According to DD-RSH-CAM with spin-orbit coupling, triclinic NbXeF<sub>7</sub> (P-1) has a calculated excess of the least direct gap over the band gap by DD-RSH-CAM of 0.00 eV.
At the DD-RSH-CAM level, magnesia (MgO) shows a calculated excess of the least direct gap over the band gap by DD-RSH-CAM of 0.00 eV.
At the DD-RSH-CAM level, monoclinic Ca<sub>2</sub>Li<sub>3</sub>PN<sub>4</sub> (C2/m) shows a calculated excess of the least direct gap over the band gap by DD-RSH-CAM of 0.07 eV.
According to DD-RSH-CAM with spin-orbit coupling, Sr2Ag2SeSF2 (R3m) has a calculated excess of the least direct gap over the band gap by DD-RSH-CAM of 0.00 eV.